crystal & symmetry & case & method & result \\
\hline
Ca2GaSn2 & No. 12 & - & DFT (r2SCAN) & states at the Fermi level per eV per atom of its element (Ca 3d) 0.30; states at the Fermi level per eV per atom of its element (Ga 4s) 0.095; states at the Fermi level per eV per atom of its element (Ga 4p) 0.21; states at the Fermi level per eV per atom of its element (Sn 5s) 0.041; states at the Fermi level per eV per atom of its element (Sn 5p) 0.32 \\
ordered Cs3AuI1.5Br0.5 & No. 12 & - & r2SCAN+rVV10 & field gradient Vzz (Br) -0.79 ×10²¹ V/m²; field gradient's asymmetry (Br) 0.01; quadrupole coupling size (Br) 5.89 MHz; highest NQR line (Br) 2.94 MHz \\
Ba2RhPtBi4 & No. 38 & - & r2SCAN+rVV10 & plasma frequency 3.14 eV; rms Fermi velocity 5.12 ×10⁵ m/s; resistivity times mean free path 28.2 ×10⁻¹⁶ Ω m²; lowest plasma frequency 2.04 eV; highest plasma frequency 4.07 eV; resistivity times mean free path along best axis 19.0 ×10⁻¹⁶ Ω m² \\
Ca2Rh5SnSi2 & No. 127 & 119Sn Mössbauer parameters & DFT (r2SCAN) & isomer shift against CaSnO3 or SnO2 (Sn) 1.51 mm/s; quadrupole splitting (Sn) -0.95 mm/s; field gradient Vzz (Sn) 11.4 ×10²¹ V/m²; field gradient's asymmetry (Sn) 0.00 \\
CaLaB5O10 & No. 14 & - & DFT (r2SCAN) & formation energy -2.97 eV per atom \\
YbRh2Ge2 & No. 139 & - & DFT (r2SCAN) & mean interband ε2 from 800 to 2500 nm 37 \\
LaGeSi & No. 71 & - & DFT (r2SCAN) & electrons per atom (filled shells, La 5d) 2.2; band centre from the Fermi level (filled shells, La 5d) -2.50 eV; electrons per atom (filled shells, La 4f) 0.2; band centre from the Fermi level (filled shells, La 4f) -1.41 eV; electrons per atom (filled shells, Ge 4s) 1.4; band centre from the Fermi level (filled shells, Ge 4s) -8.72 eV \\
SrPuGeO5 & C2/c & - & DFT (r2SCAN) & magnetic moment 0.50 μB per atom \\
Pt6AlSn & No. 123 & - & DFT (r2SCAN) & electrons per atom (filled shells, Sn 5p) 2.5; band centre from the Fermi level (filled shells, Sn 5p) -5.26 eV \\
Y3Ru2Zn3 & Cmcm & - & DFT (r2SCAN) & permittivity at 633 nm (ε1) -1.5; permittivity at 633 nm (ε2) 23 \\
MgTi3N & Cmcm & - & DFT (r2SCAN) & width of hyperbolic range 0.00 eV; mean interband ε2 from 800 to 2500 nm 30 \\
Rb2ScGaBr6 & No. 148 & - & r2SCAN+rVV10 & nearest neighbours (Sc–Br) 2.65 Å; nearest neighbours (Ga–Br) 2.99 Å; nearest neighbours (Rb–Br) 3.44 Å \\